GGA-PBE predicts that Ga4Al2SbAs5 (space group P3m1) has a computed band gap of 0.0 eV.
MS2 gives cubic gallium(III) nitride an electron effective mass of 0.13 electron masses. Experimentally, it has an electron mass of 0.15 m_e (zincblende, band edge).
PBE+U predicts that Pt3V4O13 (space group R3m) has a largest spin moment on one atom of 1.790 μB.
WC predicts that strontium disilicide (space group P-3m1) has an elastic constant C13 of 31.88 GPa, an elastic constant C33 of 69.17 GPa, an elastic constant C44 of 45.22 GPa, a Poisson's ratio (Hill average) of 0.249, a longitudinal speed of sound in a polycrystal of 5.492 km/s and a transverse speed of sound in a polycrystal of 3.173 km/s.
PW91 gives tungsten digermanide (space group I4/mmm) (ε_[001] = +1.5%, uniaxial) a density of states within about 0.2 eV of the Fermi level of 0.307 states/eV per atom and a mean Fermi velocity of 4.791 10⁵ m/s.
HSE06@PBE predicts that SnSi5C6 (space group P3m1) (-2% uniaxial strain along [0001]) has a computed band gap of 1.8 eV.
r²SCAN predicts that rock-salt titanium mononitride ((001) in-plane biaxial strain of +3%) has a density of states within about 0.2 eV of the Fermi level of 0.441 states/eV per atom, a mean Fermi velocity of 6.866 10⁵ m/s, an energy relative to the unstrained cell of 32.82 meV/atom and a mean in-plane stress, positive in tension of 17.11 GPa.
GGA-PBE predicts that Al<sub>6</sub>P<sub>5</sub>As (space group Pm) (remark: doubtful: it includes the strain energy of another functional's geometry) has a formation energy of -0.6 eV per atom.
GGA-PBEsol gives Pb<sub>2</sub>SrIrO<sub>6</sub> (lead strontium iridium oxide) (space group Fm-3m) a volume of 15 Å³ per atom.
GGA-PBE predicts that MgZnO<sub>2</sub> (magnesium zinc oxide) (space group P4/mmm) (ε_[100] = -1.5%, uniaxial) has a volume of 10 Å³ per atom.
GGA-PBEsol gives CdMnSSe (space group R3m) ((0001) in-plane biaxial strain of -1%) a magnetic moment of 0.0 μB per atom.
PBE+D3(BJ) gives TaRe3S6Te2 (space group P-6m2) a formation energy of -0.4 eV per atom.
GFN1-xTB (tight binding) gives SnGe (tin germanide) (space group Cm) ((001) in-plane biaxial strain of +0.5%) an energy relative to the unstrained cell of 0.697 meV/atom and a mean in-plane stress, positive in tension of 1.070 GPa.
PET-OMat-S (machine-learned potential) gives rhombohedral Pb2CuB2O6 (space group R-3m) (under 12 GPa pressure) a volume of 11 Å³ per atom.
GGA-PBEsol gives CdMn2O4 (space group I41/a) (remark: not the ground state) a magnetic moment of 1.1 μB per atom.
MACE-MPA-0 (machine-learned potential) gives CsAuSe (cesium gold selenide) (space group Cmcm) ((001) in-plane biaxial strain of +2.25%) (remark: without LO-TO splitting) a highest zone-center phonon of 223 cm⁻¹.
GGA-PBEsol predicts that ZrWC2 (space group P-6m2) (+1.2% uniaxial strain along [1-100]) has a lattice constant a of 3.063 Å, a lattice constant c of 5.775 Å, a density of 10.67 g/cm³, a mean distance to the nearest neighbour of 2.234 Å, a shortest distance from Zr to its first shell of neighbours of 2.365 Å and a longest distance from Zr to its first shell of neighbours of 2.365 Å.
GGA-PBE gives magnesite (MgCO3) (space group R-3c) a hole mass (harmonic mean over directions) of 3.301 m_e.
GGA-PBE gives β-Sn3N4 (space group P63/m) (-1.5% uniaxial strain along [0001]) a mean transverse strain of 0.395 %.
GGA-PBE gives Mo<sub>5</sub>Ge<sub>3</sub> (molybdenum germanide) (space group I4/mcm) ((001) in-plane biaxial strain of -1.6%) a strain normal to the (001) plane of 1.301 %.
revPBE predicts that GaB<sub>2</sub>As<sub>3</sub> (space group Imm2) ((001) in-plane biaxial strain of -0.5%) has a hole mass (harmonic mean over directions) of 0.203 m_e, an energy relative to the unstrained cell of 0.536 meV/atom and a mean in-plane stress, positive in tension of -1.009 GPa.
GGA-PBE predicts that CaPbTe<sub>2</sub> (calcium lead telluride) (space group P4/mmm) (biaxially strained by +2.4% in the (001) plane, cell otherwise fixed) has an electron effective mass of 0.15 electron masses.
GGA-PBEsol predicts that Hf<sub>6</sub>CN<sub>5</sub> (space group P-3m1) has a density of states within about 0.4 eV of the Fermi level of 0.270 states/eV per atom.
vdW-DF2 gives a 2D sheet of MnBi<sub>2</sub>Se<sub>2</sub>Te<sub>2</sub> an ionization energy of 5.6 eV.
GGA-PBE gives YGaN2 (space group P-4m2) a static dielectric constant of 14.
GGA-PBEsol predicts that α′-CoFe ((001) in-plane biaxial strain of -2.4%) has a density of 8.848 g/cm³, a mean distance to the nearest neighbour of 2.411 Å, a shortest distance from Fe to its first shell of neighbours of 2.411 Å, a longest distance from Fe to its first shell of neighbours of 2.411 Å and a strain normal to the (001) plane of 3.126 %. As measured, unstrained CoFe (wairauite, Pm-3m) has a density of 8.23 g/cm³ (calculated from X-ray cell).
GGA-PBEsol gives Hf<sub>2</sub>ZrMoN<sub>4</sub> (hafnium zirconium molybdenum nitride) (space group P3m1) ((0001) in-plane biaxial strain of +1%) a density of states within about 0.2 eV of the Fermi level of 0.394 states/eV per atom, an energy relative to the unstrained cell of 2.573 meV/atom and a mean in-plane stress, positive in tension of 3.802 GPa.
LDA predicts that SbNbTe<sub>4</sub> (space group Cmmm) has a density of states within about 0.2 eV of the Fermi level of 0.471 states/eV per atom.
rSCAN gives a 2D sheet of HfZrSe<sub>3</sub>Te (remark: doubtful) a density of states within about 0.2 eV of the Fermi level of 0.077 states/eV per atom.
AM05 gives ZrN (space group P-6m2) (remark: doubtful: it includes the strain energy of another functional's geometry) a formation energy of -1.6 eV per atom. In the lab, ZrN (Fm-3m) shows a formation enthalpy of -87 kcal/mol (298 K).
HSE06@PBE gives orthorhombic Br5 Cs1 I1 Pd1 Rb1 (space group No. 44) ([010]–[100] shear strain: +4.5%) a computed smallest direct gap of 1.097 eV.
SevenNet-0+D3(BJ) (machine-learned potential) predicts that lithium indate (space group P4/nmm) ((001) in-plane biaxial strain of +1.5%) has an energy relative to the unstrained cell of 2.394 meV/atom and a mean in-plane stress, positive in tension of 2.122 GPa.